Formula	Symmetry	System	Theory	Q_Bader(Re), q = +3 [e]	Q_Bader(Re), q = +2 [e]	Q_Bader(Re), q = +1 [e]	Q_Bader(Re), q = 0 [e]
zinc blende ZnS	F-43m	Re_Zn	r2SCAN meta-GGA	1.40	1.26	1.09	0.89